Crystal & System & Theory & Remark & Result \\
\hline
product complex for the gas-phase ligand-exchange reaction AlF$_3$ + BCl$_3$ → AlClF$_2$ + BCl$_2$F & singlet & ωB97X-D3(BJ) & - & separation of the boron and fluorine atoms between which the reaction forms a bond 1.32 Å; boron-fluorine bond order from Mayer analysis for the bond that the reaction forms 1.29 \\
gaseous BFCl⁻ & singlet, anion of: chlorofluoroboron & ωB97X-D3(BJ) & - & boron–fluorine distance 1.346 Å; boron–chlorine distance 2.069 Å; bond angle ∠(Cl–B–F) 102 ° \\
gaseous BFBr2⁻ & doublet, anion of: dibromofluoroborane & ωB97X-D3(BJ) & - & boron–fluorine distance 1.369 Å; B–Br distance (center to ligand) 2.063 Å; angle subtended at B by two Br atoms 110 °; bond angle ∠(Br–B–F) 111 ° \\
the second transition state in the aqueous cleavage of the B-F bond of [B(OH)3-F]⁻ by OH⁻ & 3 further explicit waters, etchant at 1 mol/L, dissociative path; at this point: B-O forms and H transfer & B3LYP-D4/C-PCM & continuum solvation is poor at so high a charge & B–F_LG distance (LG: leaving group) 3.516 Å; imaginary-mode frequency ν$_i$ (magnitude) 271 cm-1; B···O distance for the bond being formed 1.947 Å; ∠(forming bond, bond to LG) 97 ° \\
gaseous BF3(OMe2) & - & PBE0-D3(BJ) & - & B-F bond length (central atom to ligand) 1.354 Å; B-O bond length (central atom to ligand) 1.678 Å; q$_{IAO}$ of the central B 0.93 e; q$_{Bader}$(B), central atom 2.47 e \\
TS of the ligand exchange WF$_6$(g) + BCl$_3$(g) → WClF$_5$(g) + BCl$_2$F(g) & singlet path, step 2 of 2 & ωB97X-D3(BJ) & - & separation of the boron and fluorine atoms between which the reaction forms a bond 1.41 Å; boron-fluorine bond order from Mayer analysis for the bond that the reaction forms 0.88 \\